First-principles data

Calculations on the reaction O-SiMe2Cl* + H2O → O-SiMe2(OH)* + HCl (co-reactant's ligand exchange; following O-H* + SiMe2Cl2 → O-SiMe2Cl* + HCl; the grafted Si is bonded to one O of the surface) on α-cristobalite SiO2(101) with 4.9 single silanols per nm² (1.63 nm² cell) with transition-state theory on r2SCAN+rVV10 (remark: this method missed its lab check on barriers; a higher saddle may lie on the way) yield a log10 of the barrier-crossing rate in s⁻¹ per vacant site from the gas phase at 100 °C and 1 Torr of -3.9, a log10 of the barrier-crossing rate in s⁻¹ per vacant site from the gas phase at 200 °C and 1 Torr of -3.0, a log10 of the barrier-crossing rate in s⁻¹ per vacant site from the gas phase at 300 °C and 1 Torr of -2.4, a log10 of the barrier-crossing rate in s⁻¹ per vacant site from the gas phase at 400 °C and 1 Torr of -1.9, a base-10 logarithm of the forward reaction rate constant (s⁻¹) from the adsorbed complex at 100 °C of -2.7 and a base-10 logarithm of the forward reaction rate constant (s⁻¹) from the adsorbed complex at 200 °C of 0.1.